When Ga5AlN4As2 [P3m1] is calculated with r2SCAN, the atomic volume is 14.5 Å^3/atom.